- otherwise bare Ge(001)-(2×1), reaction BH* → B* + H* (decomposition of an adsorbed fragment; the group's H moves to a surface Ge atom that is two bonds from its site) bridging the two atoms of one dimer (Ge and Ge), 2.56 nm² cell: r2SCAN+rVV10 length of the new H-Ge bond in the product 1.55 Å
- otherwise clean Si(001)-(2×1) with all first-layer atoms being Ge, reaction SiH2CH3* → SiH(CH3)* + H* (decomposition of an adsorbed fragment; the group's H moves to a surface Ge atom that is three or more bonds from its site, and its Si atom bonds to a surface Ge atom that is two bonds from its site) at the two atoms of one dimer (Ge-SiH2CH3 and Ge-H), 2.36 nm² cell: r2SCAN+rVV10 (remark: a state with two lone dangling bonds may have a lower, spin-polarized form) length of the new H-Ge bond in the product 1.54 Å, length of the new Si-Ge bond in the product 2.45 Å